Sc$_7$In in Fm$\bar{3}$m, $\mathrm{Lu_{Sc}}$ center (next to 2 In and 10 Sc), 1 in every 28 substituted by PBEsol (remark: doubtful: the average over energy may be far from the value at the Fermi level itself, and can even change the other way) -> density of electronic states g(E) within roughly 0.4 eV on either side of the Fermi level 1.548 states/eV per atom
TaMn$_4$Rh in F$\bar{4}$3m, $\mathrm{Ti_{Mn}}$ center, 1 in every 16 substituted by LDA (remark: doubtful: the average over energy may be far from the value at the Fermi level itself, and can even change the other way) -> density of electronic states g(E) within roughly 0.4 eV on either side of the Fermi level 1.298 states/eV per atom
CuNiIrS$_4$ in Imma by HSEsol -> density of electronic states g(E) within roughly 0.4 eV on either side of the Fermi level 0.227 states/eV per atom
Sc4ZnS2 in P21/m, N substituting for S, 1 in 8 by PBEsol -> density of electronic states g(E) within roughly 0.4 eV on either side of the Fermi level 0.638 states/eV per atom